Simulation summary

Formula  Space group  Functional  Calculated band gap [eV]
Bi<sub>2</sub>PN  No. 1  r2SCAN+rVV10  0.00
BaCdOS  I-4m2  HSE06 hybrid DFT  1.29